Within HSE06 + spin-orbit coupling, electrons in C5H5N2NaO4 (space group P-1) (remark: The electrons are so heavy that they may hop rather than move in bands, which the calculation assumes) is found to have a thermopower at 600 K for a doping level of 1e+18 cm⁻³ of -771 uV/K, a thermopower at 600 K for a doping level of 1e+19 cm⁻³ of -573 uV/K, a thermopower at 600 K for a doping level of 1e+20 cm⁻³ of -374 uV/K and a thermopower at 600 K for a doping level of 1e+21 cm⁻³ of -173 uV/K.
Within r2SCAN + spin-orbit coupling, p-type conduction in orthorhombic lanthanum aluminum oxide La$_{3}$AlO$_{6}$ (space group Cmc2$_{1}$, No. 36) is found to have a thermopower at 600 K for a doping level of 1e+18 cm⁻³ of 768 uV/K, a thermopower at 600 K for a doping level of 1e+19 cm⁻³ of 569 uV/K, a thermopower at 600 K for a doping level of 1e+20 cm⁻³ of 372 uV/K and a thermopower at 600 K for a doping level of 1e+21 cm⁻³ of 181 uV/K.